DFT results

1. LiPt₃ in Pm3̄m, cell parameters taken from ErPt₃: PET-OMat-S (machine-learned potential) bulk modulus B0 60 GPa
2. Sn₂SeO₅ in P4̄2₁c: MS-B86bl (remark: doubtful) harmonic average of the effective mass of holes over crystal directions 2.333 m_0
3. CaGe2P2 in R-3m: BEEF-vdW calculated bandgap 0.00 eV
4. Cu₄Ga₂N in I4₁/amd: PET-MAD-S 1.6 (machine-learned potential) (remark: doubtful: it relaxed to a cell whose proportions differ from the given one's by over 8%) formation energy per atom 0.18 eV per atom
5. Pd₆In₂SnSb in P6̄m2: r2SCAN average DOS within approximately ±0.2 eV of the Fermi level 0.457 states/eV per atom
6. Ge₂SiN₄ in I4̄2d, uniaxial strain ε = -1% along [001]: PET-OMAD-S (machine-learned potential) strain-induced change in total energy 0.647 meV per atom, σ_uniaxial (tensile > 0) -1.903 GPa
7. AgPtCuAl₅ in P4mm, uniaxial strain ε = -1.5% along [001]: PBEsol calculated bandgap 0.00 eV
8. ZnScPdNi in F4̄3m: PET-OMat-S (machine-learned potential) elastic stiffness coefficient c11 118.4 GPa, elastic stiffness coefficient c12 124.8 GPa, elastic stiffness coefficient c44 53.08 GPa
9. monoclinic barium bismuth oxide in C2/m, biaxial ε∥ = -1.5%, (001) plane: PBEsol (remark: doubtful: the gap is so narrow that the bands may be crossed or inverted) calculated minimum direct band gap 0.891 eV
10. Ga₆In₂N in Fm3̄m: PBEsol formation energy per atom 0.17 eV per atom
11. NbV₄Rh₅ in P4/mmm: MACE-MPA-0 (machine-learned potential) bulk modulus B0 218 GPa
12. K2MgCl2I2 in I4/mmm: LDA εs 7.4
13. MnPd4Pt in C2/m: HSE06 calculated bandgap 0.00 eV
14. Ti₃S₅Se in P3m1: LDA average DOS within approximately ±0.2 eV of the Fermi level 0.650 states/eV per atom
15. K₂NaTiOF₅ in I4mm: PBEsol calculated minimum direct band gap 4.119 eV
16. Co₂NiCu₄ in P1: BEEF-vdW (remark: doubtful: it includes the strain energy of another functional's geometry) formation energy per atom 0.12 eV per atom